compound; case; functional; remark; result
densified SiO₂ glass; one Ar atom, transition-state structure in the ring of 7 Si and 7 O forming one cell's limiting constriction, whose centre lies 1.83 Å from the nearest atom of the undistorted network, shortest contact 2.43 Å from guest Ar to host O; r2SCAN+rVV10; the glass is a bond-switching model; "harmonic vibrational frequency of the guest's highest mode with the glass atoms frozen 310 1/cm; 2nd highest harmonic normal-mode frequency of the gas species with the glass network fixed 260 1/cm"
amorphous Si₄₀C₄₄H₆₀ (SiC:H, [H] = 42 at.%); one Cl2 molecule, static structure, most stable location in one simulation box, center-to-nearest-atom distance in undisturbed glass: 2.67 Å, shortest contact: Cl···H 2.07 Å; r2SCAN+rVV10; "the glass is a bond-switching model; for the intact gas, which may also react with the glass"; "harmonic vibrational frequency of the guest's highest mode with the glass atoms frozen 400 1/cm; 2nd highest harmonic normal-mode frequency of the gas species with the glass network fixed 140 1/cm; 3rd highest harmonic vibrational wavenumber of the guest in the rigid glass 130 1/cm; rigid-host harmonic frequency ω of guest mode 4 (in descending order of frequency) 90 1/cm; rigid-host harmonic frequency ω of guest mode 5 (in descending order of frequency) 80 1/cm; rigid-host harmonic frequency ω of guest mode 6 (in descending order of frequency) 80 1/cm"
a-SiN:H with 20 at.% H (Si₄₄N₆₂H₂₆ model); one He atom, transition state at the bottleneck of one cell, ring of 10 Si and 10 N atoms, centered 1.69 Å from the nearest atom of the unperturbed glass, shortest contact He–H 1.94 Å; r2SCAN+rVV10; the glass is a bond-switching model; "harmonic vibrational frequency of the guest's highest mode with the glass atoms frozen 500 1/cm; 2nd highest harmonic normal-mode frequency of the gas species with the glass network fixed 210 1/cm"
amorphous SiBCN (hydrogen content 8 at.%, cell composition Si₂₈B₂₄N₅₄C₈H₁₀); one CO molecule, static structure, most stable location in one simulation box, center-to-nearest-atom distance in undisturbed glass: 3.12 Å, shortest contact: C···H 2.69 Å; r2SCAN+rVV10; "the glass is a bond-switching model; for the intact gas, which may also react with the glass"; "harmonic vibrational frequency of the guest's highest mode with the glass atoms frozen 2200 1/cm; 2nd highest harmonic normal-mode frequency of the gas species with the glass network fixed 190 1/cm; 3rd highest harmonic vibrational wavenumber of the guest in the rigid glass 160 1/cm; rigid-host harmonic frequency ω of guest mode 4 (in descending order of frequency) 130 1/cm; rigid-host harmonic frequency ω of guest mode 5 (in descending order of frequency) 90 1/cm; rigid-host harmonic frequency ω of guest mode 6 (in descending order of frequency) 70 1/cm"
amorphous SiOCN (hydrogen content 11 at.%, cell composition Si₄₀O₄₀N₁₈C₁₀H₁₄); one N2 molecule, static structure, most stable location in one simulation box, center-to-nearest-atom distance in undisturbed glass: 2.97 Å, shortest contact: N···H 2.47 Å; r2SCAN+rVV10; "the glass is a bond-switching model; for the intact gas, which may also react with the glass"; "harmonic vibrational frequency of the guest's highest mode with the glass atoms frozen 2490 1/cm; 2nd highest harmonic normal-mode frequency of the gas species with the glass network fixed 120 1/cm; 3rd highest harmonic vibrational wavenumber of the guest in the rigid glass 90 1/cm; rigid-host harmonic frequency ω of guest mode 4 (in descending order of frequency) 60 1/cm; rigid-host harmonic frequency ω of guest mode 5 (in descending order of frequency) 50 1/cm; rigid-host harmonic frequency ω of guest mode 6 (in descending order of frequency) 40 1/cm"
porous organosilicate glass (SiCOH) with a CH3:Si ratio of 2:3 (Si₂₇C₁₈O₄₅H₅₄ model); one Cl2 molecule, guest at the saddle point, in the migration bottleneck of one glass model, centred 2.9 Å from the nearest atom before gas insertion, tightest contact Cl to H 3.04 Å; r2SCAN+rVV10; "the glass is a bond-switching model; for the intact gas, which may also react with the glass; what the saddle joins is unconfirmed; one of the path's saddles is unconfirmed, so the barrier may be too low; the top is approximate, as no saddle converged"; "harmonic vibrational frequency of the guest's highest mode with the glass atoms frozen 550 1/cm; 2nd highest harmonic normal-mode frequency of the gas species with the glass network fixed 70 1/cm; 3rd highest harmonic vibrational wavenumber of the guest in the rigid glass 50 1/cm; rigid-host harmonic frequency ω of guest mode 4 (in descending order of frequency) 30 1/cm"
H-free amorphous silicon oxycarbide with 9 at.% C (Si₄₂C₁₀O₆₄ model); one CH4 molecule, static structure, most stable location in one simulation box, center-to-nearest-atom distance in undisturbed glass: 3.35 Å, shortest contact: H···O 3.01 Å; r2SCAN+rVV10; the glass is a bond-switching model; "harmonic vibrational frequency of the guest's highest mode with the glass atoms frozen 3120 1/cm; 2nd highest harmonic normal-mode frequency of the gas species with the glass network fixed 3120 1/cm; 3rd highest harmonic vibrational wavenumber of the guest in the rigid glass 3110 1/cm; rigid-host harmonic frequency ω of guest mode 4 (in descending order of frequency) 3000 1/cm; rigid-host harmonic frequency ω of guest mode 5 (in descending order of frequency) 1540 1/cm; rigid-host harmonic frequency ω of guest mode 6 (in descending order of frequency) 1540 1/cm"
SiO₂ (amorphous, Si:OH = 6:1, model formula Si₃₆O₇₅H₆); one Ar atom, guest at the saddle point, in the migration bottleneck of one glass model, centred 0.73 Å from the nearest atom before gas insertion, tightest contact Ar to H 2.52 Å; r2SCAN+rVV10; the glass is a bond-switching model; "harmonic vibrational frequency of the guest's highest mode with the glass atoms frozen 180 1/cm; 2nd highest harmonic normal-mode frequency of the gas species with the glass network fixed 70 1/cm"
hydrogenated amorphous silicon carbonitride (a-SiCN:H, 21 at.% H, Si₄₆N₃₂C₂₆H₂₈ cell); one triplet O2 molecule, migration saddle point at a single cell's bottleneck, within a ring of 11 Si, 7 C and 4 N, nearest atom of the unperturbed glass 1.83 Å from the center, O–H the shortest contact at 1.95 Å; r2SCAN+rVV10; "the glass is a bond-switching model; the search can miss sites where the gas takes an electron or reacts; for the intact gas, which may also react with the glass"; "harmonic vibrational frequency of the guest's highest mode with the glass atoms frozen 1590 1/cm; 2nd highest harmonic normal-mode frequency of the gas species with the glass network fixed 250 1/cm; 3rd highest harmonic vibrational wavenumber of the guest in the rigid glass 190 1/cm; rigid-host harmonic frequency ω of guest mode 4 (in descending order of frequency) 100 1/cm; rigid-host harmonic frequency ω of guest mode 5 (in descending order of frequency) 90 1/cm"
Si₄O₅N₂ with an amorphous structure; one HCl molecule, static structure, most stable location in one simulation box, center-to-nearest-atom distance in undisturbed glass: 2.72 Å, shortest contact: H···O 2.23 Å; r2SCAN+rVV10; "a learned potential made the glass; for the intact gas, which may also react with the glass"; "harmonic vibrational frequency of the guest's highest mode with the glass atoms frozen 2800 1/cm; 2nd highest harmonic normal-mode frequency of the gas species with the glass network fixed 390 1/cm; 3rd highest harmonic vibrational wavenumber of the guest in the rigid glass 310 1/cm; rigid-host harmonic frequency ω of guest mode 4 (in descending order of frequency) 190 1/cm; rigid-host harmonic frequency ω of guest mode 5 (in descending order of frequency) 90 1/cm; rigid-host harmonic frequency ω of guest mode 6 (in descending order of frequency) 90 1/cm"
phosphosilicate glass with one P to eight Si (modelled as Si32P4O74); one HCl molecule, at one cell's bottleneck, in a ring of 8 Si and 8 O atoms, centred 1.66 Å from the nearest atom of the undisturbed glass, closest contact H to O 1.91 Å, at the transition state; r2SCAN+rVV10; "the glass is a bond-switching model; for the intact gas, which may also react with the glass"; "harmonic vibrational frequency of the guest's highest mode with the glass atoms frozen 2580 1/cm; 2nd highest harmonic normal-mode frequency of the gas species with the glass network fixed 620 1/cm; 3rd highest harmonic vibrational wavenumber of the guest in the rigid glass 570 1/cm; rigid-host harmonic frequency ω of guest mode 4 (in descending order of frequency) 260 1/cm; rigid-host harmonic frequency ω of guest mode 5 (in descending order of frequency) 150 1/cm"
BPSG oxide with atomic ratios B/Si = 3/14 and P/Si = 2/14 (simulation cell Si₂₈B₆P₄O₇₅); one CH4 molecule, static structure, most stable location in one simulation box, center-to-nearest-atom distance in undisturbed glass: 2.93 Å, shortest contact: H···O 2.55 Å; r2SCAN+rVV10; the glass is a bond-switching model; "harmonic vibrational frequency of the guest's highest mode with the glass atoms frozen 3170 1/cm; 2nd highest harmonic normal-mode frequency of the gas species with the glass network fixed 3140 1/cm; 3rd highest harmonic vibrational wavenumber of the guest in the rigid glass 3120 1/cm; rigid-host harmonic frequency ω of guest mode 4 (in descending order of frequency) 3020 1/cm; rigid-host harmonic frequency ω of guest mode 5 (in descending order of frequency) 1550 1/cm; rigid-host harmonic frequency ω of guest mode 6 (in descending order of frequency) 1540 1/cm"